Simulation summary

Sn$_2$Zr$_4$CN (P-3m1) | WC | formation energy -1.15 eV/atom
Ge2SeTe, sheet | r²SCAN+rVV10 | ionization energy 4.33 eV
FeCo2Ni (P4/mmm) | DFT (r2SCAN) (remark: doubtful) | mean Fermi velocity 3.850 10⁵ m/s
SnAu$_3$ (Fm-3m), same cell size and shape as Au$_3$Pb | DFT-PBEsol | density of states within about 0.2 eV of the Fermi level 0.197 states/eV per atom | mean Fermi velocity 11.60 10⁵ m/s
AlGaPSb (Pmm2), -2% equibiaxial strain in (010) | DFT (r2SCAN) | lowest optical phonon at the zone centre (negative if imaginary) 79.79 cm⁻¹
ordered Hf$_{0.2}$Zr$_{0.8}$O$_2$ (R-3m) | MACE-MPA-0 (machine-learned potential) (remark: without LO-TO splitting) | highest zone-center phonon frequency 631 cm-1
HfNbO4 (I41/amd), biaxially strained by +1.5% in the (100) plane | DFT-PBE | lattice constant c 10.26 Å | density 8.526 g/cm³ | mean distance to the nearest neighbour 2.191 Å | shortest distance from Hf to its first shell of neighbours 2.202 Å | longest distance from Hf to its first shell of neighbours 2.209 Å | strain normal to the (100) plane -0.817 %
AlAuHgO$_4$ (R3m) | SevenNet-l3i5 (machine-learned potential) | volume 13.0 Å³/atom
SnRuSr$_2$O$_6$ (I4/m), under uniaxial strain of +1.2% in the [100] direction | DFT-PBE (remark: not the ground state) | theoretical band gap 0.00 eV
B3 calcium sulphide | DFT-PBE | density 1.918 g/cm³ | mean distance to the nearest neighbour 2.727 Å | lattice constant a 6.298 Å | shortest distance from Ca to another atom 2.727 Å; vs lab value: CaS (cubic, Fm-3m): density 2.61 g/cm³ (theoretical density)
ordered Zr$_{0.25}$Ti$_{0.75}$O$_2$ (C222), +1.5% strain along [010], no Poisson relaxation | r²SCANh | theoretical band gap 3.48 eV
WCdMg$_2$Se$_6$ (Imm2) | TPSS (remark: doubtful: the gap is so narrow that the bands may be inverted) | mean electron effective mass 0.30 m_e
HfSnO4 (P-4m2) | DFT (r2SCAN) | volume 11.2 Å³/atom
Ti3VO8 (Immm), +0.5% uniaxial strain along [010] | DFT-PBE | net magnetic moment 0.08 μB/atom
SiSn (Cm), +2% biaxial strain in the (100) plane | DFT-PBEsol | longest distance from Si to its first shell of neighbours 2.739 Å | strain normal to the (100) plane -0.936 %
lanthanum trifluoride (LaF$_3$) (P-3m1), at 12 GPa | DFT-PBEsol | static dielectric constant 12.4; vs lab value: LaF3 (hexagonal, P-3c1) at ambient pressure: static permittivity 13